Simulation summary

r²SCAN shifted to the HSE06 gap gives LaRh2O6 (P-31m) a calculated offset of the absorption onset above the band gap of 0.07 eV, a direct absorption onset at α = 10 μm⁻¹ of 0.61 eV, a direct absorption coefficient at 589 nm of 3.8 per μm and an ideal PCE at 0.5 μm absorber thickness (direct transitions only) of 15.2 %.

r²SCAN+rVV10 gives ThCs<sub>2</sub>Cl<sub>6</sub> (P-3m1, trigonal) a minimum Th–Cl interatomic distance of 2.68 Å and a minimum Cs–Cl interatomic distance of 3.62 Å.

r²SCAN+U predicts that V<sub>2</sub>P<sub>3</sub>O<sub>10</sub> (P2<sub>1</sub>/m, monoclinic) has a mean V Bader volume of 8.9 Å³, a mean P Bader volume of 2.8 Å³ and a mean O Bader volume of 14.5 Å³.

HSE06 hybrid DFT predicts that CoBa<sub>2</sub>O<sub>4</sub> (P2<sub>1</sub>/c, monoclinic) has a calculated direct band gap of 3.08 eV.

r²SCAN+rVV10 shifted to the HSE06 gap gives C<sub>16</sub>H<sub>24</sub>B<sub>2</sub>P<sub>2</sub> (P-1, triclinic) a direct absorption onset at α = 1 μm⁻¹ of 5.18 eV, a calculated offset of the absorption onset above the band gap of 0.18 eV, a direct absorption onset at α = 10 μm⁻¹ of 5.40 eV, a direct absorption coefficient at 589 nm of 0.00 per μm and an ideal PCE at 0.5 μm absorber thickness (direct transitions only) of 0.0 %.

r2SCAN meta-GGA gives Mg3Pd20Si6 (Fm-3m) a 4d orbital population per Pd atom (occupied states) of 9.4, an occupied Pd 4d band center relative to the Fermi level of -3.28 eV, a 3p orbital population per Si atom (occupied states) of 2.7 and an occupied Si 3p band center relative to the Fermi level of -4.66 eV.

r²SCAN+U predicts that VZnTlF<sub>6</sub> (Imma, orthorhombic) has an antiferromagnetic-to-paramagnetic transition temperature of 1.9 K, a T<sub>MF</sub> of 6.9 K, a θ<sub>CW</sub> of -6.9 K, a total magnon bandwidth W<sub>mag</sub> of 1.8 meV, a speed of the fastest magnons of 0.99 km s⁻¹ and a velocity of the slowest spin waves of 0.20 km s⁻¹.

r2SCAN meta-GGA predicts that Sc2V2Ge2C (I4/mmm) has an EFG V<sub>zz</sub> (C) of 1.39 ×10²¹ V/m² and an EFG asymmetry parameter η at the C site of 0.22.

r2SCAN meta-GGA gives Sn<sub>3</sub>GaRh<sub>4</sub>La<sub>2</sub> (P-4m2, tetragonal) a cell volume per atom of 21 A^3/atom.

r²SCAN+rVV10 predicts that HfP<sub>2</sub>O<sub>6</sub>F<sub>2</sub> (P-3m1, trigonal) has an atomisation energy per atom including spin-orbit effects of 5.94 eV/atom.

r2SCAN meta-GGA gives W<sub>2</sub>CuSrO<sub>8</sub> (P-1, triclinic) a net magnetic moment μ of 0.0 μB per atom.

r²SCAN+U predicts that Fe<sub>11</sub>O<sub>12</sub> (P-1, triclinic) has an n-type DOS effective mass of 24 m_0, a CB effective density of states at 300 K of 2.9e+21 cm^-3, an energy separation to the next conduction band of the same spin of 0.00 eV, a density-of-states mass m<sub>d</sub>* for holes of 23 m_0, a valence-band effective DOS at 300 K of 2.7e+21 cm^-3 and a VB1–VB2 splitting in the spin channel of the VBM of 0.00 eV.